1. Ir [Fm$\bar{3}$m, cubic], (111) cleavage with Nb replacing Ir atoms at the fracture plane, 3.91 Nb per nm² or 1 per 4 primitive cells of the plane, neutral cell, cut between atomic planes 2.22 Å apart: PBEsol on rescaled r2SCAN geometries (remark: not checked against measurements) change in rigid work of separation per Nb atom relative to the pure crystal 0.37 eV, ideal cleavage strength (rigid separation, estimated at the opening where the r2SCAN stress peaks) 44.8 GPa, relative change in maximum cleavage stress with respect to the pristine crystal, estimated at the separation where the r²SCAN traction peaks 0.2 %
2. CoSi$_2$ [Fm$\bar{3}$m, cubic], (111) cleavage with Nb replacing Co atoms at the fracture plane, fluorite-type structure, 2.05 Nb per nm² or 1 per 4 primitive cells of the plane, neutral cell, cut between atomic planes 1.53 Å apart, with Si outermost on both sides: r2SCAN+rVV10 on r2SCAN geometries (remark: not checked against measurements) change in rigid work of separation per Nb atom relative to the pure crystal -0.51 eV, ideal cleavage strength (rigid separation, estimated at the opening where the r2SCAN stress peaks) 30.0 GPa, relative change in maximum cleavage stress with respect to the pristine crystal, estimated at the separation where the r²SCAN traction peaks -5.7 %